DFT results

According to PBEsol on rescaled r2SCAN geometries, a free-standing (010) nanofilm (thickness 3 nm) of NiSi (nickel monosilicide) (Pnma, orthorhombic) (18-atomic-layer slab, ordered N adsorption on the top side at a coverage of 3.5 × 10¹⁴ atoms/cm²) (remark: this method missed its lab check on elements' work functions) has a work function (mean of the top and bottom faces) of 4.76 eV. According to DFT-r2SCAN, a free-standing 3.11 nm thick (10-10) film of Re (P63/mmc) (26 atomic layers, both faces Re-terminated and cut 0.80 Å above the next layer) (remark: this method missed its lab check on elements' work functions) has a work function of 4.72 eV. According to RPBE on rescaled r2SCAN geometries, a free-standing (001) nanofilm (thickness 2.8 nm) of Al3Zr (zirconium trialuminide) (I4/mmm, tetragonal) (D0₂₃, 19 atomic layers, symmetric Al termination, cleaved 2.14 Å above the next Al–Zr plane) (remark: this method missed its lab check on elements' work functions) has a work function of 4.10 eV. At the rev-vdW-DF2//r2SCAN+rVV10 level, restructured C54 TiSi2(001) with 3.8 Br nm⁻² adsorbed on the initially bare surface (1.57 nm² surface cell) (remark: a rebuilt layer, which a real surface needn't reach) shows a work function of 5.22 eV and a change in work function from the unmodified surface of 0.64 eV. According to DFT-r2SCAN, a free-standing (100) nanofilm (thickness 1.1 nm) of CuAl2 (copper dialuminide) (I4/mcm, tetragonal) (11-layer slab, Al-terminated on both sides, outermost Al–Al interlayer spacing 1.09 Å before relaxation, ordered O adlayer on the top surface at 3.5 atoms/nm²) (remark: this method missed its lab check on elements' work functions; partly reconstructed from the ideal cut) has a work function (mean of the top and bottom faces) of 4.46 eV. At the RPBE//r2SCAN+rVV10 level, Ir(111)-(2×2)-O (0.25 ML O in fcc hollows) with 23.6 F per nm² adsorbed (1.02 nm² surface cell) (remark: a rebuilt layer, which a real surface needn't reach; r2SCAN+rVV10 missed its lab check on level shifts) shows a work function of 7.87 eV and a change in work function from the unmodified surface of 2.43 eV. At the DFT-r2SCAN level, a free-standing 1.13 nm thick (110) film of CoSi2 (Fm-3m) (6 atomic layers, with 5 H atoms/nm² adsorbed in an ordered layer on the top face) (remark: this method missed its lab check on elements' work functions) shows a work function (mean of the top and bottom faces) of 4.93 eV. At the rev-vdW-DF2 level, Ni adlayer on the Al-terminated Ni2Al3(10-11) surface (surface cell area 1.21 nm²) shows a work function (20.7 per nm²) of 5.14 eV and a mean Bader charge per adsorbate (20.7 per nm²) of -0.52 e. According to RPBE//r2SCAN+rVV10, initially bare Cu(100), after adsorbing 7.9 F per nm² (1.01 nm² cell) (remark: r2SCAN+rVV10 missed its lab check on level shifts) has a work function of 6.45 eV and a change in work function from the unmodified surface of 2.11 eV. At the RPBE on rescaled r2SCAN geometries level, a free-standing (110) nanofilm (thickness 0.62 nm) of CoSi (cobalt monosilicide) (P213, cubic) (Si-terminated 12-layer film, both faces cut 0.58 Å above the next Co/Si layer, one-sided ordered H adsorption of 3.7 atoms/nm² on the top) (remark: this method missed its lab check on elements' work functions) shows a work function (mean of the top and bottom faces) of 4.83 eV. According to rev-vdW-DF2//r2SCAN+rVV10, initially bare Ru(10-10), after adsorbing 6.5 F per nm² (0.92 nm² cell) (remark: its electronic state is in doubt; r2SCAN+rVV10 missed its lab check on level shifts; r2SCAN+rVV10's magnetism here may be an artefact) has a work function of 6.50 eV and a change in work function from the unmodified surface of 1.49 eV. According to RPBE on rescaled r2SCAN geometries, a free-standing (10-10) nanofilm (thickness 0.71 nm) of Ta2N (tantalum heminitride) (P-3m1, trigonal) (8-layer slab, Ta-terminated on both sides, outermost Ta–Ta interlayer spacing 0.89 Å before relaxation) (remark: this method missed its lab check on elements' work functions) has a work function of 4.08 eV.